Simulation summary

| compound | symmetry | case | method | lattice constant a [angstrom] | cell parameter along the b axis [angstrom] | c-axis lattice parameter [angstrom] | density [g/cm3] | average nearest-neighbour interatomic distance [angstrom] | minimum first-shell distance around C [angstrom] |
|---|---|---|---|---|---|---|---|---|---|
| C7H11NO5 | P-1 | under uniaxial strain of -1% in the [010] direction | r²SCAN+D3(BJ) | 6.628 | 6.929 | 9.758 | 1.531 | 1.093 | 1.079 |